Si(100)-(2×1), with one H on each dimer atom, carrying the product of RuO4 → RuO3* + O* (with further changes of bonds, opening one of the surface's Si-Si bonds, with one of its O inserted into a bond of the surface), reaction RuO(μ-O)2* + H2 → RuH(OH)(μ-O)2*, lateral cell area 1.18 nm², under 10 Pa of gas by transition-state theory on HSE06-D3(BJ)//r2SCAN+rVV10 (remark: not checked against measurements; its electronic state is in doubt; the precursor's own reaction is doubtful; the reference surface relaxed to a lower form; the surface rearranged as it relaxed) → activation energy of the reaction from the adsorbed state, from the local Arrhenius slope at 250 °C 0.14 eV, log10(r_fwd / s⁻¹) per site at 250 °C, reverse reaction neglected 2.8
amorphous MoO3 with 4.1 OH/nm² (model of the native oxide on Mo), reaction O-H* + MoO2Cl2 → O-MoO2Cl* + HCl at a full inhibitor layer of acetic acid (bound by AcOH + OH* → C2H3O2* + H2O; 4.1 per nm²), less one molecule per cell,, in-plane cell area 1.46 nm² by optB88-vdW//r2SCAN+rVV10 (remark: not checked against measurements; a structure isn't fully relaxed; one patch of a glass that a learned potential made; the reference layer relaxed to a lower form) → reaction energy to the fully separated products, referenced to the separated reactants -0.15 eV
amorphous TiO2 (4.1 OH/nm²) after the reaction O-H* + Ru(PhEt)(Et-chd) → O-Ru(PhEt)(Et-chd·H)*, reaction Ru(PhEt)(Et-chd·H)* + H2 → Ru(Et-chd·H)(H2)* + PhEt (with the co-reactant's H-H bond parted), in-plane cell area 1.46 nm² by rev-vdW-DF2//r2SCAN+rVV10 (remark: not checked against measurements; a lower path may exist; an approximate top, which may be no true saddle; one patch of a glass that a learned potential made; the precursor's own reaction is doubtful) → surface reaction barrier starting from the adsorbed state 1.30 eV, transition-state energy relative to the separated reactants 1.20 eV
amorphous SiO2 with 4.1 OH per nm², reaction [C4H12NSi]* + RuCpEt(CO)2 → [C4H12NSi]Ru(C5H5)Et(CO)* + CO (RuCpEt(CO)2 = dicarbonyl(cyclopentadienyl)(ethyl)ruthenium) at a full inhibitor layer of bis(dimethylamino)dimethylsilane (bound by SiMe2(NMe2)2 + H* → SiC4H12N* + C2H7N; 2.1 per nm²), less one molecule per cell,, 1.45 nm² cell by optB88-vdW//r2SCAN+rVV10 (remark: not checked against measurements; an unconfirmed saddle; one patch of a glass that a learned potential made; the reference layer relaxed to a lower form; the slab has a lower form) → transition-state energy relative to the separated reactants 1.59 eV, surface reaction barrier starting from the adsorbed state 2.61 eV
non-crystalline Al2O3 with 7.2 surface OH groups per square nanometer, MoCl5 adsorbed on a full inhibitor layer of octylphosphonic acid (bound by OctPO3H2 → OctPO3H2*; 4.5 per nm²), lateral cell area 1.11 nm², under 10 Pa of gas by transition-state theory on r2SCAN+rVV10 (remark: not checked against measurements; one patch of a glass that a learned potential made; the reference layer relaxed to a lower form; the slab has a lower form; with estimated vibrations) → log10 θeq of the intact molecule at 400 °C, neglecting reactions -10.0
Ru(0001) (clean surface), reaction Ru(tmm)(CO)3 → C7H5O3Ru* + H* (by C-H scission; Ru(tmm)(CO)3 = tricarbonyl(trimethylenemethane)ruthenium) at a full inhibitor layer of (dimethylamino)dimethyl(octyl)silane (bound by SiMe2(nOct)(NMe2) → SiC12H28N* + ½ H2; 1.9 per nm²), in-plane cell area 1.57 nm² by r2SCAN+rVV10 (remark: an unconfirmed saddle) → reacting C–H bond distance at the saddle point 1.56 Å, reacting H–Ru bond distance at the saddle point 1.70 Å, reacting C–Ru bond distance at the saddle point 2.06 Å
Cu(111) (clean surface), reaction [C2H4S2]H* + Ru(EtCp)2 → [C2H4S2]Ru(EtCp)* + EtCpH (Ru(EtCp)2 = bis(ethylcyclopentadienyl)ruthenium) at a full inhibitor layer of 1,2-ethanedithiol (bound by ethanedithiol → C2H5S2* + ½ H2; 6.1 per nm²), less one molecule per cell,, lateral cell area 1.48 nm², under 10 Pa of gas by transition-state theory on optB88-vdW//r2SCAN+rVV10 (remark: not checked against measurements; a higher saddle may lie on the way; an unconfirmed saddle; the product can fall back, so it assumes a further step that takes 1 s; the reference layer relaxed to a lower form; with estimated vibrations) → log10 of the net rate per site in s⁻¹ at 150 °C, ignoring competing reactions -3.0, log10 of the net rate per site in s⁻¹ at 250 °C, ignoring competing reactions -5.0, log10 of the net rate per site in s⁻¹ at 350 °C, ignoring competing reactions -6.1
non-crystalline HfO2 with 6.7 surface OH groups per square nanometer, reaction O-H* + HfCl4 → O-HfCl3* + HCl at a full inhibitor layer of octylphosphonic acid (bound by OctPO3H2 + OH* → PC8H17O3* + H* + H2O; 5.0 per nm²), lateral cell area 1.19 nm², under 10 Pa of gas by transition-state theory on ωB97M-V//r2SCAN+rVV10 (remark: not checked against measurements; a surface atom is drawn up, over an unknown barrier; from a constrained structure, not a true saddle; one patch of a glass that a learned potential made; the final products' energy is unknown; the reference layer relaxed to a lower form; with estimated vibrations) → log10 of the net rate per site in s⁻¹ at 150 °C, ignoring competing reactions -57.6, log10 of the net rate per site in s⁻¹ at 250 °C, ignoring competing reactions -46.9, log10 of the net rate per site in s⁻¹ at 350 °C, ignoring competing reactions -39.5
w-CoO(0001) with a bridging OH density of 5.7 × 10¹⁴ cm⁻² (Co native oxide model), reaction Ru(tmm)(CO)3 → Ru(tmm)(CO)2* + CO (Ru(tmm)(CO)3 = tricarbonyl(trimethylenemethane)ruthenium) at a full inhibitor layer of butanethiol (bound by BuSH + OH* → C4H9S* + H2O; 5.7 per nm²), less one molecule per cell,, lateral cell area 1.40 nm², under 10 Pa of gas by transition-state theory on r2SCAN+rVV10 (remark: not checked against measurements; a higher saddle may lie on the way; with estimated vibrations) → log10 of the frequency factor for reaction of the adsorbed molecule in s⁻¹ at 250 °C 13.0, common logarithm of the forward reaction rate coefficient (per second, from the adsorbed state) at 250 °C -17.2
W(110) (clean surface), reaction [C11H26NSi]* + Hf(NMe2)4 → NMe2* + [C11H26NSi]Hf(NMe2)3* (Hf(NMe2)4 = tetrakis(dimethylamido)hafnium) at a full inhibitor layer of (dimethylamino)dimethyl(octyl)silane (bound by SiMe2(nOct)(NMe2) → SiC11H26N* + CH3*; 1.3 per nm²), in-plane cell area 1.48 nm² by rev-vdW-DF2//r2SCAN+rVV10 (remark: not checked against measurements; from a constrained structure, not a true saddle) → transition-state energy relative to the separated reactants 2.15 eV
disordered RuO2 layer on an Ru(0001) substrate, with 3.8 OH per nm² as a model of ruthenium's native oxide, versus an amorphous SiO2 surface with 4.1 OH per nm², initial uptake of bis(cyclopentadienyl)ruthenium with no inhibitor, precursor partial pressure 10 Pa by transition-state theory on optB88-vdW//r2SCAN+rVV10 (no better than guessing on published processes) (remark: r2SCAN+rVV10 missed its lab check on sticking probabilities; first steps on ideal surfaces, not a film's selectivity; one patch of a glass that a learned potential made; the slab has a lower form; this approach missed its lab check on selectivity) → log10 of the uptake rate on oxidised Ru over that on SiO2 at 150 °C 7.2, log10 of the uptake rate on oxidised Ru over that on SiO2 at 250 °C 5.0, log10 of the uptake rate on oxidised Ru over that on SiO2 at 350 °C 3.6
clean TiN(100) surface, reaction Cu(dmap)2 → Cu(dmap)* + dmap* (Cu(dmap)2 = bis(1-dimethylamino-2-propoxo)copper) at a full inhibitor layer of aniline (bound by aniline → C6H6N* + ½ H2; 4.5 per nm²), lateral cell area 1.78 nm², under 10 Pa of gas by transition-state theory on rev-vdW-DF2//r2SCAN+rVV10 (remark: not checked against measurements; a surface atom is drawn up, over an unknown barrier; from a constrained structure, not a true saddle; its electronic state is in doubt; with estimated vibrations) → activation energy of the reaction from the adsorbed state, from the local Arrhenius slope at 250 °C 4.84 eV, common logarithm of the forward reaction rate coefficient (per second, from the adsorbed state) at 250 °C -34.2
pristine cubic TaN(100), distorted, HfCl4 adsorbed on a full inhibitor layer of (dimethylamino)trimethylsilane (bound by SiMe3(NMe2) → SiC5H14N* + ½ H2; 1.9 per nm²), in-plane cell area 1.54 nm² by transition-state theory on optB88-vdW//r2SCAN+rVV10 (remark: not checked against measurements; its electronic state is in doubt; the ideal slab's distortion is peculiar to this cell; with estimated vibrations) → Arrhenius E_des for intact molecular desorption at 250 °C 2.37 eV, common logarithm of k_des in s⁻¹ for the molecularly adsorbed species leaving intact at 150 °C -10.2, common logarithm of k_des in s⁻¹ for the molecularly adsorbed species leaving intact at 250 °C -4.8, common logarithm of k_des in s⁻¹ for the molecularly adsorbed species leaving intact at 350 °C -1.2
Pt(111) (clean surface), reaction [C2H3O2]* + Ru(tmm)(CO)3 → [C2H3O2]Ru(tmm)(CO)2* + CO (Ru(tmm)(CO)3 = tricarbonyl(trimethylenemethane)ruthenium) at a full inhibitor layer of acetic acid (bound by AcOH → C2H3O2* + ½ H2; 7.2 per nm²), lateral cell area 1.67 nm², under 10 Pa of gas by transition-state theory on rev-vdW-DF2//r2SCAN+rVV10 (remark: not checked against measurements; an unconfirmed saddle; with estimated vibrations) → activation energy of the reaction from the adsorbed state, from the local Arrhenius slope at 250 °C 1.97 eV, common logarithm of the forward reaction rate coefficient (per second, from the adsorbed state) at 250 °C -7.2, log10 of the rate constant of the reverse reaction in s⁻¹ at 250 °C 7.2, log10 γ (γ = reaction probability per collision) at 250 °C -23.2
non-crystalline Ta2O5 with 4.7 surface OH groups per square nanometer, reaction MoCl5 → MoCl4* + Cl* at a full inhibitor layer of acetylacetone (enol) (bound by Hacac + OH* → C5H7O2* + H2O; 3.1 per nm²), less one molecule per cell,, lateral cell area 1.27 nm², under 10 Pa of gas by transition-state theory on r2SCAN+rVV10 (remark: not checked against measurements; a product has no bond to the surface, and might desorb; from a constrained structure, not a true saddle; one patch of a glass that a learned potential made; other bonds change too; the product can fall back, so it assumes a further step that takes 1 s; the reference layer relaxed to a lower form; the slab has a lower form; with estimated vibrations) → log10 of the net rate per site in s⁻¹ at 400 °C, ignoring competing reactions 1.2, log10 of the net rate per site in s⁻¹ at 550 °C, ignoring competing reactions -1.5
Mo(110) (clean surface), bis(cyclopentadienyl)dihydridomolybdenum adsorbed on a full inhibitor layer of acetic acid (bound by AcOH → C2H3O* + O* + ½ H2; 3.9 per nm²), in-plane cell area 1.54 nm² by r2SCAN+rVV10 (remark: not checked against measurements) → adsorption energy for molecular (undissociated) adsorption, negative if favorable -0.84 eV